DFT results

formula	system	functional	r(W–Cl) for the bond being broken [Å]	Mayer bond order for the W-Cl bond being cleaved	r(Si–H) for the bond being broken [Å]	Mayer bond order for the Si-H bond being cleaved	d(W–H) of the forming bond [Å]	Mayer bond index for the forming W-H bond
first-order saddle point on the gas-phase ligand-exchange pathway from WO2Cl2 + SiH(CH3)3 to WH(O)2Cl + SiCl(CH3)3	on the singlet potential energy surface	ωB97X-D3(BJ)	2.46	0.61	1.75	0.37	1.77	0.52